1. Ti₅Si₃ (pentatitanium trisilicide) (P6₃/mcm, No. 193), helium trapped by the silicon vacancy, He next to 2 Ti: r2SCAN meta-GGA (remark: not checked against measurements) binding energy Eb between the vacancy and the He interstitial (zero-point vibrations omitted, positive if binding is favourable) 0.96 eV, interstitial He–vacancy binding energy including zero-point energy (positive = attractive) 0.96 eV